Computed values

Sc1 Y1 Zn1 (P4/nmm, no. 129) by r2SCAN+rVV10 => bandwidth of hyperbolic dispersion 0.00 eV, CIELAB chroma 8, CIELAB L* 77, a* 0.00, b* (yellowness/blueness) 8, minimum plasma energy over polarizations 1.55 eV
Li2 Ni2 Si1 (R-3m, no. 166) by r²SCAN => bandwidth of hyperbolic dispersion 0.00 eV, CIELAB chroma 3, CIELAB L* 80, a* -2, b* (yellowness/blueness) 2, minimum plasma energy over polarizations 4.75 eV
C1 O5 Ti4 (C2/m, no. 12) by r²SCAN => bandwidth of hyperbolic dispersion 0.16 eV, CIELAB chroma 8, CIELAB L* 49, a* 8, b* (yellowness/blueness) -3, minimum plasma energy over polarizations 1.42 eV
WC-type NbN (P-6m2, no. 187) by r²SCAN => bandwidth of hyperbolic dispersion 0.00 eV, CIELAB chroma 2, CIELAB L* 72, a* 0.00, b* (yellowness/blueness) -2, total solar absorptance of a smooth, flat surface 57 %
Ge1 La1 Sb1 (Cmcm, no. 63) by r²SCAN => bandwidth of hyperbolic dispersion 0.70 eV, CIELAB chroma 2, CIELAB L* 74, a* 2, b* (yellowness/blueness) 1, minimum plasma energy over polarizations 1.49 eV
La1 Pd2 Te2 (Pnma, no. 62) by r²SCAN => bandwidth of hyperbolic dispersion 0.11 eV, CIELAB chroma 1.1, CIELAB L* 71, a* -1, b* (yellowness/blueness) 0.0, minimum plasma energy over polarizations 1.19 eV
Nb4GaC3 (P63/mmc) by r2SCAN+rVV10 => bandwidth of hyperbolic dispersion 0.00 eV, CIELAB chroma 2, CIELAB L* 81.4, a* 1, b* (yellowness/blueness) 2, minimum plasma energy over polarizations 2.73 eV
Hf2 Pt3 (I4/mmm, no. 139) by r2SCAN+rVV10 => bandwidth of hyperbolic dispersion 0.00 eV, CIELAB chroma 7, CIELAB L* 66, a* -5, b* (yellowness/blueness) -5, minimum plasma energy over polarizations 4.12 eV
In2 Ir1 Sr1 (Cmcm, no. 63) by r2SCAN+rVV10 => bandwidth of hyperbolic dispersion 0.00 eV, CIELAB chroma 5, CIELAB L* 75, a* 5, b* (yellowness/blueness) 2, minimum plasma energy over polarizations 2.90 eV
C40 VSi₂ (P6₄22, no. 181) by r²SCAN => bandwidth of hyperbolic dispersion 0.00 eV, CIELAB chroma 5, CIELAB L* 76, a* 0.00, b* (yellowness/blueness) 5, minimum plasma energy over polarizations 2.38 eV
Ga12 Pt1 Tb4 (Im-3m, no. 229) by r²SCAN => bandwidth of hyperbolic dispersion 0.00 eV, CIELAB chroma 1, CIELAB L* 82, a* 1, b* (yellowness/blueness) -1, minimum plasma energy over polarizations 3.64 eV
B2 Co1 Ta1 (Pnma, no. 62) by r²SCAN => bandwidth of hyperbolic dispersion 0.00 eV, CIELAB chroma 4, CIELAB L* 75, a* 2, b* (yellowness/blueness) 3, minimum plasma energy over polarizations 1.90 eV